1. ScGe on a GaN(10-10) substrate: r2SCAN with HSE06 band edges (remark: this method failed its lab check) electron Schottky barrier 0.69 eV, hole Schottky barrier 2.46 eV
2. Au(111) coating on SnO2(110): r2SCAN+rVV10 metal–substrate distance 1.96 angstrom
3. Tl on β-Ga2O3(010): r2SCAN with HSE06 band edges (remark: this method failed its lab check) electron Schottky barrier 0.82 eV, hole Schottky barrier 3.37 eV
4. P42/mnm MoO2(100) on Aea2 Si2CN4(100): r2SCAN+rVV10 (remark: this method failed a lab check: work of separation) work of separation 1.52 J/m²
5. Nb3Pt on a 3C-SiC(100) substrate: r2SCAN meta-GGA specific interface energy γi 1.99 J/m²
6. P63/mmc Cd(0001) grown on Pnma YScO3(100): r2SCAN+rVV10 shortest film–substrate distance 2.39 angstrom, potential step due to the interface dipole 0.60 eV
7. 1L-WSe2–Y0.8Si0.2O1.6 interface: r2SCAN meta-GGA (remark: a learned potential made the glass; this method failed its lab check) insulator mass density ρ 4.620 g/cm3, ε_inf (insulator) 3.504
8. InAlAs (75% In)/In0.375Al0.625As0.6875Sb0.3125 interface, strained to GaSb (001): HSE06 + spin-orbit coupling conduction band step from the first layer to the second layer 0.564 eV, valence band step from the second layer to the first layer -0.119 eV, theoretical band gap of the first layer 0.631 eV, theoretical band gap of the second layer 1.077 eV